First-principles data

Q: What does PET-OMat-S (machine-learned potential) give for AgSnAs (#5)?
A: The atomic volume is 26.5 A^3/atom.

Q: What does hybrid DFT (HSE06) give for IrSn (#14) (remark: doubtful: the average over energy may be far from the value at the Fermi level itself, and can even change the other way)?
A: The density of electronic states g(E) within roughly 0.4 eV on either side of the Fermi level is 0.140 states/eV per atom.